Calculated properties

Task: estimate the PET-OMat-S (machine-learned potential) result for NbPdPt in Imm2, orthorhombic (on the lattice of NbCoPd) (remark: doubtful; without LO-TO splitting).
Answer: top optical phonon 214 cm-1

Task: estimate the r²SCAN+D4 result for Li$_5$NBr$_2$ in Immm, orthorhombic (at 12 GPa).
Answer: computed smallest direct gap 2.832 eV